r²SCAN predicts that an O atom (bonded to 2 In and 2 Zn; to 3 In and 2 Zn without the defect; 2.28 Å from the defect) at an O vacancy (charge +2; the missing O was bonded to 1 In, 1 Ga and 1 Zn; nearest metals Ga at 2.1 Å, Zn at 2.1 Å, In at 2.2 Å, Ga at 3.1 Å and Ga at 3.3 Å) in a-In–Ga–Zn–O with cation ratio In:Ga:Zn = 3:2:1 (remark: not checked against measurements; a learned potential made the glass; without the cell's charged background, about 0.2 eV higher per unit of positive charge; with the core hole its sign may differ) has an O 1s binding energy shift in the initial-state approximation, relative to the O mean in the pristine film of 0.39 eV and an O 1s binding energy shift without final-state effects, relative to the same atom in the absence of the defect of 0.49 eV. r²SCAN predicts that an O atom (bonded to 2 Ga and 1 Zn; 2.67 Å from the defect) at an O vacancy with one H 2.2 Å away (charge -1; as H on metal; the missing O was bonded to 2 Ga and 1 Zn; the metals nearest to the vacant site are Ga at 1.6 Å, Ga at 1.6 Å, Zn at 2.1 Å, Ga at 3.2 Å and Zn at 3.4 Å) in amorphous InGaZnO4 (cooled at 3 K/ps) (remark: not checked against measurements; a learned potential made the glass; metals trap two of the electrons, and in HSE06 such forms are almost never as stable as charge +1; without the cell's charged background, about 0.2 eV higher per unit of positive charge; with the core hole its sign may differ) has an O 1s binding energy shift in the initial-state approximation, relative to the O mean in the pristine film of -0.37 eV and an O 1s binding energy shift without final-state effects, relative to the same atom in the absence of the defect of -0.18 eV. r²SCAN predicts that an O atom (neighbours Ga at 1.86 Å (which has 3 O), Ga at 1.89 Å (4 O), Zn at 1.99 Å (4 O); H at 2.16 Å; 2.16 Å from the defect) at an O vacancy with one H 3.9 Å away (charge -1; as H on metal; the missing O was bonded to 3 Ga; the metals nearest to the vacant site are Ga at 1.3 Å, Ga at 1.5 Å, Zn at 1.8 Å, Zn at 3.2 Å and Zn at 3.3 Å) in a-GaZnO (Ga:Zn = 1:1) (remark: not checked against measurements; a learned potential made the glass; metals trap two of the electrons; without the cell's charged background, about 0.2 eV higher per unit of positive charge; with the core hole its sign may differ) has an O 1s binding energy shift in the initial-state approximation, relative to the O mean in the pristine film of -0.08 eV and an O 1s binding energy shift without final-state effects, relative to the same atom in the absence of the defect of -0.74 eV. r²SCAN gives an O atom (bonded to 2 Ga and 1 Zn; 3.31 Å from the defect) at an O vacancy with one H 2.1 Å away (charge -1; as H on metal; the missing O was bonded to 1 In, 1 Ga and 1 Zn; the metals nearest to the vacant site are Zn at 1.5 Å, Ga at 1.6 Å, In at 2.4 Å, Ga at 3.1 Å and Zn at 3.3 Å) in amorphous In-Ga-Zn oxide (In:Ga:Zn = 1:3:2) (remark: not checked against measurements; a learned potential made the glass; the structure isn't a minimum in HSE06; metals trap two of the electrons, and in HSE06 such forms are almost never as stable as charge +1; without the cell's charged background, about 0.2 eV higher per unit of positive charge; with the core hole its sign may differ) an O 1s binding energy shift in the initial-state approximation, relative to the O mean in the pristine film of 0.27 eV and an O 1s binding energy shift without final-state effects, relative to the same atom in the absence of the defect of 0.13 eV.